DFT results

Crystal; Symmetry; Case; Functional; Remark; Result
adsorbed SiHI₂ on Si-terminated TaSi₂(101̄2) carrying 15.7 pre-adsorbed F per nm²; -; 1.53 nm² surface supercell; rev-vdW-DF2; "the surface itself rearranges; the layer rearranges into a lower form than its reference; the layer has a lower arrangement that the search missed; the search may have missed a lower arrangement of the layer; may include a further rebuilding of the surface"; "shortest Si(adsorbate)–Si(surface) bond length 2.45 Å; longest iodine-silicon bond length in the adsorbate 2.45 Å; Si–H bond length in the adsorbate 1.48 Å"
N(CH₃)₃ on the Al-terminated (101̄1) surface of Ni₂Al₃; -; -; rev-vdW-DF2; this method missed its lab check; "ΔE_ads (negative for stable adsorption) -1.11 eV; ΔEf (vs. CH₄(g), NH₃(g), H₂(g)) 1.52 eV"
zircon-type hafnium orthosilicate; -; Ta incorporated on the Si sublattice (Ta_Si); DD-RSH-CAM; this method missed its lab check on levels; spectral width of the emission at T = 300 K (h⁺ capture, initial q = 0) 0.80 eV
zinc(II) oxide; -; Na–Na defect pair (Na_Zn–Na_Zn), charge -1, spin 1/2, about Cs symmetry, nucleus: Zn with 4 O at 1.94 to 1.98 Å, 1.98 Å from the atom with the most spin, mean of 2 alike; r2SCAN on HSE06 geometries; the isotropic part lacks core polarization; "isotropic part of the zinc-67 hyperfine coupling -17.9 MHz; ⁶⁷Zn anisotropic hyperfine constant b (A∥ = a + 2b) -2.14 MHz"
short-circuited Pt(111)/wurtzite Al₀.₆₇Sc₀.₃₃N(0001)/Pt(111) capacitor; -; 8 cation planes thick, ordered alloy with zigzag chains of the rarer cation, fcc Pt strained to fit the film, abrupt single-domain model, polarized from bottom to top, with one N vacancy in the layer of cation plane 6 from the bottom, one per 55 Å², neutral cell; LDA on r2SCAN+rVV10 geometries; not checked against measurements; E_f(vacancy) (vs. N₂ at 0 K, uncorrected) 3.98 eV
interstitial C near the a-HfO₂/a-In₃GaZn₂O₈ interface; -; 0.9 Å into the amorphous In3GaZn2O8 from interface 2, bonded to 3 O at charge +4, bonded to 1 In + 2 O at charge +2, Fermi level at the VBM of amorphous In3GaZn2O8, against graphite; HSE06; "one site in one model; includes a wider rearrangement of the stack; not converged with the cell's size; not checked against measurements"; E_form(q = +3) -4.09 eV
tungsten disilicide; I4/mmm; B interstitial (Bᵢ); RPBE; "not checked against measurements; may not be converged with the cell's size"; formation energy relative to the most stable B site in the extreme Si-rich limit, where a native defect has zero formation energy 0.72 eV
reaction Pt(CH₃)₂(CO)₂* → Pt(CH₂)(CH₃)(CO)₂* + H* on Si-terminated PtSi(011) (axes b < a < c) precovered with 15.8 Si per nm²; -; 1.58 nm² surface supercell; rev-vdW-DF2; "this method missed its lab check on clean surfaces' barriers; the surface itself rearranges; the search may have missed a lower arrangement of the layer; a lower path, on which other bonds change too, may exist; it binds differently on the clean surface"; change in transition-state energy from the clean surface, with both energies relative to the gas 1.03 eV
short-circuited TiN(111)/wz-Al₀.₆₇Sc₀.₃₃N(0001)/TiN(111) heterostructure with each electrode terminated by its Ti plane; -; 8 cation planes thick, ordered alloy with zigzag chains of the rarer cation, rock-salt TiN strained to fit the film, single domain, with Y in place of all the outermost cations at its top interface, polarized toward the top interface; TASK on r2SCAN+rVV10 geometries; "the same calculation in HSE06 missed its lab check; the electrode is strained by up to 5.6%; an interface reacted"; "electron injection barrier at the electrode from which the polarization points away 0.99 eV; Schottky barrier for electrons ΦBn (P toward the contact) 1.31 eV; Schottky barrier for holes ΦBp (P away from the contact) 3.02 eV; hole Schottky barrier height with polarization pointing toward the interface 2.70 eV"
single Sn atom adsorbed at an A-type, square-microfaceted step of Ti(0001); -; -; transition-state theory on PBEsol; the same calculation in r2SCAN+rVV10 missed its lab check on barriers; "rate constant k(25 °C) per path for descent of the step by hopping 1.5e-06 s⁻¹; rate constant k(100 °C) per path for descent of the step by hopping 0.0073 s⁻¹; rate constant k(250 °C) per path for descent of the step by hopping 120 s⁻¹; rate constant k(400 °C) per path for descent of the step by hopping 26000 s⁻¹"
amorphous In-Zn-O with In:Zn = 5:1; -; "In atom (bonded to 6 O; 3.53 Å from the defect) at interstitial H (charge -1; as a hydroxyl; nearest metals In at 2.6 Å, In at 3.0 Å, In at 3.0 Å, In at 3.3 Å and In at 3.3 Å)"; r²SCAN; "not checked against measurements; a learned potential made the glass; the structure isn't a minimum in HSE06; it may ionize in a larger cell; metals trap two of the electrons, and in HSE06 such forms are almost never as stable as charge +1; includes a lasting rearrangement of the glass; without the cell's charged background, about 0.2 eV higher per unit of positive charge; with the core hole its sign may differ"; "initial-state chemical shift of the In 1s binding energy from its mean in the defect-free film 0.18 eV; In 1s binding energy shift in the initial-state approximation, relative to the same atom without the defect 0.17 eV"
wurtzite AlN with Mg on 8.33% of the cation sites and Sn on 8.33% of the cation sites; -; stress-free, one quasi-random Al40Mg4Sn4N48 cell, uniform polarization reversal through the layered hexagonal structure; PBEsol; not checked against measurements; "ferroelectric switching barrier 188.7 meV per formula unit; energy offset of the reversed-polarization state from the starting state, without dopant migration 1.7 meV per formula unit; spontaneous polarisation along c, taken as half the switched charge 128.9 μC cm⁻²"